Crystal	Symmetry	Case	Method	Result
BeZrTe	Cmcm	temperature: 1900, phases: both	r²SCAN	volume of the crystal at 1900 K, by ab initio dynamics 23.46 Å³ per atom
Cu2MgIn2S5	Cm	-	r²SCAN	volume 22 Å³/atom